Calculated properties

| compound | symmetry | functional | result |
|---|---|---|---|
| Mn₂Fe | I4/mmm | r2SCAN with spin–orbit coupling | magnetic anisotropy constant -2.56 MJ/m³; magnetic anisotropy energy -0.21 meV per magnetic atom |
| Ca₂AuBi | P4/mmm | r2SCAN+rVV10 | quadrupole coupling size (Au) 163 MHz; highest NQR line (Au) 81.3 MHz |
| Mo2Pd9Zn | P4/mmm | r2SCAN with spin–orbit coupling | orbital moments (spins along a, Mo) -0.033 μB |
| NaCu₂MnCl₆ | C2/c | DFT (r2SCAN) | Curie temperature 154 K; mean field temperature 182 K; Curie Weiss temperature 182 K; magnon bandwidth 31 meV; spin wave stiffness 244 meV Å²; exchange stiffness 1.8 pJ/m |